Calculated properties

Ta4NbN5 (Amm2), -2% biaxial strain in the (001) plane / GGA-PBEsol / density of states within about 0.2 eV of the Fermi energy 0.054 states/eV per atom / strain energy 23.23 meV atom⁻¹ / average in-plane stress (σ_xx + σ_yy)/2 (tensile > 0) -17.56 GPa
ZrRuC (P-62m), -1.2% biaxial strain in the (11-20) plane / GGA-PBEsol / density of states within about 0.2 eV of the Fermi energy 0.518 states/eV per atom
TbCoAgB2 (I-4m2) / GGA-PBEsol / density of states within about 0.2 eV of the Fermi energy 1.498 states/eV per atom / spin polarisation near the Fermi level -50.10 % / maximum local spin moment 5.892 μB
InBGe (P6_3/mmc) / optB88-vdW (remark: doubtful: the k-mesh, or the interpolation on it, may be too coarse) / density of states within about 0.2 eV of the Fermi energy 0.280 states/eV per atom
AgCo (P3m1) / vdW-DF-cx / density of states within about 0.2 eV of the Fermi energy 0.595 states/eV per atom / average v_F 4.615 10⁵ m/s / spin polarisation near the Fermi level -48.19 % / maximum local spin moment 1.654 μB
CsCl-type RuAl / DFT-LDA / density of states within about 0.2 eV of the Fermi energy 0.757 states/eV per atom / average v_F 5.804 10⁵ m/s
ordered Zr0.25Ti0.75Si (Pmm2) / revPBE / density of states within about 0.2 eV of the Fermi energy 0.488 states/eV per atom
Nb4CN3 (Cmmm), +1.5% shear strain between [001] and [100] / GGA-PBE / density of states within about 0.2 eV of the Fermi energy 0.413 states/eV per atom / strain energy 1.711 meV atom⁻¹ / shear component of the stress tensor 3.332 GPa
BaCa4Si3 (P4/mmm) / GGA-PBE / density of states within about 0.2 eV of the Fermi energy 0.632 states/eV per atom / G_H 24.19 GPa / Hill Young's modulus E_H 59.55 GPa / C11 63.27 GPa / C12 22.82 GPa / C13 20.85 GPa
Pt2PdNiSi4 (Pm), at 20 GPa / GGA-PBE / density of states within about 0.2 eV of the Fermi energy 0.261 states/eV per atom
ordered W0.5Mo0.5Ru3 (P-6m2), -2.25% [1-100] uniaxial strain / r2SCAN meta-GGA / density of states within about 0.2 eV of the Fermi energy 0.983 states/eV per atom
TaNbWC3 (P3m1), -1.5% equibiaxial strain in (0001), other strain components zero / GGA-PBE / density of states within about 0.2 eV of the Fermi energy 0.395 states/eV per atom / strain energy 13.06 meV atom⁻¹ / average in-plane stress (σ_xx + σ_yy)/2 (tensile > 0) -12.33 GPa
hcp Nb (P63/mmc) / GGA-PBE / density of states within about 0.2 eV of the Fermi energy 1.409 states/eV per atom / average v_F 4.704 10⁵ m/s / energy relative to the body-centred cubic (bcc) structure 295.9 meV atom⁻¹
PdPt3SiGe3 (Pm) / PW91 / density of states within about 0.2 eV of the Fermi energy 0.248 states/eV per atom
Zr2TaC3 (I4/mmm) / GGA-PBE / density of states within about 0.2 eV of the Fermi energy 0.242 states/eV per atom / free-carrier plasma energy averaged over all directions 5.279 eV / unscreened plasma energy in the basal plane 5.236 eV / Drude plasma energy ħω_p along the c axis 5.366 eV / (ρλ)_avg over directions 13.22 10⁻¹⁶ Ω m² / ρλ perpendicular to the c-axis 13.44 10⁻¹⁶ Ω m²
MnCoNi2 (Pmmm), -0.8% biaxial strain in the (001) plane / GGA-PBE (remark: not the ground state) / density of states within about 0.2 eV of the Fermi energy 0.956 states/eV per atom / average v_F 2.593 10⁵ m/s / spin polarisation near the Fermi level -20.80 % / maximum local spin moment 3.139 μB / strain energy 1.819 meV atom⁻¹ / average in-plane stress (σ_xx + σ_yy)/2 (tensile > 0) -2.761 GPa
NbWS3Te (P3m1) / DFT-LDA / density of states within about 0.2 eV of the Fermi energy 0.745 states/eV per atom
SnAs2Te4 (I-4m2) / r2SCAN meta-GGA / density of states within about 0.2 eV of the Fermi energy 0.562 states/eV per atom
MoReP2Cl2 (Cm) / GGA-PBE / density of states within about 0.2 eV of the Fermi energy 0.473 states/eV per atom
TiAl5 (C2/m) / GGA-PBE / density of states within about 0.2 eV of the Fermi energy 0.529 states/eV per atom
Pb4C3Ge (Amm2) / LAK / density of states within about 0.2 eV of the Fermi energy 0.159 states/eV per atom
Cr3Ga (Pm-3n) / GGA-PBEsol / density of states within about 0.2 eV of the Fermi energy 0.656 states/eV per atom
AgZn (P-6m2) / DFT-LDA / density of states within about 0.2 eV of the Fermi energy 0.296 states/eV per atom / average v_F 11.50 10⁵ m/s / energy per atom referenced to the CsCl-type structure 13.18 meV atom⁻¹ / G_H 37.86 GPa / Hill Young's modulus E_H 103.0 GPa / Hill-averaged Poisson ratio 0.360
bcc Fe (Im-3m), +2% biaxial strain in the (001) plane, other dimensions held / r2SCAN meta-GGA / density of states within about 0.2 eV of the Fermi energy 0.761 states/eV per atom / average v_F 4.391 10⁵ m/s / spin polarisation near the Fermi level -67.68 % / maximum local spin moment 2.718 μB [measured: unstrained Fe (bcc, Im-3m): ordered moment = 2.22 μB (for Fe, polarised neutron diffraction)]